First-principles data

According to hybrid DFT (HSE06), substitutional nitrogen (N_O) near the interface in an amorphous Al2O3-on-In3GaZn2O8 stack, both layers amorphous (2.4 Å into the amorphous In3GaZn2O8 from interface 1, at a site bonded to 2 Ga + 1 Zn) (remark: one site in one model; the glass itself may hold the carrier; this method missed its lab check; includes rebonding) has a vertical transition level relative to the a-In3GaZn2O8 valence band maximum, q = 0 → -1 of 3.17 eV, a relaxation energy after the vertical transition from charge 0 to -1 of 1.03 eV, a vertical transition level relative to the a-In3GaZn2O8 valence band maximum, q = -1 → 0 of 0.64 eV, a relaxation energy after the vertical transition from charge -1 to 0 of 1.50 eV and a ΔQ between the relaxed geometries of charge states 0 and -1 of 7.9 amu^½ Å.

At the hybrid DFT (HSE06) level, interstitial In near the interface of amorphous HfO2 on amorphous In3GaZn2O8 (0.7 Å into the amorphous In3GaZn2O8 from interface 1, bonded to 5 O at charge +3, bonded to 1 Hf + 3 O + 1 Zn at charge +1) (remark: one site in one model; a metastable level; the glass itself may hold the carrier; this method missed its lab check; includes rebonding) shows a vertical transition level relative to the a-In3GaZn2O8 valence band maximum, q = +2 → +1 of 2.64 eV, a relaxation energy after the vertical transition from charge +2 to +1 of 0.84 eV, a vertical transition level relative to the a-In3GaZn2O8 valence band maximum, q = +1 → +2 of 0.82 eV, a relaxation energy after the vertical transition from charge +1 to +2 of 0.98 eV and a ΔQ between the relaxed geometries of charge states +2 and +1 of 5.8 amu^½ Å.